Simulation summary

Within DFT-r2SCAN, Cs2BeH4 [Pnma] is found to have an electron DOS mass mde of 3.1 m₀, an electron effective density of states (Nc) at 300 K of 1.4e+20 cm^-3, an energy separation to the next conduction band of 0.00 eV, a hole effective mass mp* of 3.5 m₀, a DOS effective mass m*_DOS (holes) of 3.8 m₀ and an effective density of states in the valence band at 300 K of 1.8e+20 cm^-3.
Ti4C [R-3m] was studied in DFT-r2SCAN, where its heat of formation equals -0.37 eV/atom.